| formula | case | theory | remark | effective U for charge state 0 [eV] |
|---|---|---|---|---|
| interstitial O near the interface of SiO2 on 4H-SiC(11-20) | 3.5 Å into the amorphous SiO2 from interface 1, bonded to 1 O + 1 Si at charge +1, bonded to 2 Si at charge -2 | HISS | one site in one model; the defect moves or rebonds away from this site; not converged with the cell's size; the same calculation in HSE06 missed its lab check | 2.49 |